First-principles data

formula, system, theory, remark, "initial-state Al 2p core-level shift (CLS) in binding energy vs. pristine bulk, mean over 3 atoms 2.4 Å from the defect centre [eV]", "initial-state shift in Al 2p core-electron binding energy (ΔCEBE) from its perfect-crystal value, for a single atom 3.3 Å from the defect center [eV]"
2H-AlN, "Sc-on-Al substitution complexed with an O-on-N substitution, net charge +1 e", r2SCAN, "such values missed their lab check, which had only other elements", 1.05, 0.44